ZnGa2S2Te2 (C2)
functional: r2SCAN+D3(BJ)-ATM
average volume per atom: 25.5 Å3/atom

Tl2SnZn2Te4 (C2/m)
functional: HISS
average volume per atom: 32.0 Å3/atom